First-principles data

N located at the Σ5 (001) twist grain boundary of fcc Cu, 1 solute atom per 0.64 nm²
functional: RPBE
remark: the same calculation in r2SCAN missed its lab check
minimum segregation energy over all sites, relative to an interstitial site in bulk Cu (negative if bound): -0.47 eV

oxygen at the coincidence-lattice interface of copper (111) with the nitrogen-terminated (111) face of TiN, most compressed Cu site substituted (one solute per 0.66 nm²), 4:3 commensurate cells, misorientation 30°, TiN strains -2.4% and -2.4%
functional: r2SCAN
remark: not checked against measurements; an idealized interface, with no sites tried inside the TiN
energy of the segregated solute minus that of the solute on an interstitial site in bulk Cu: -0.16 eV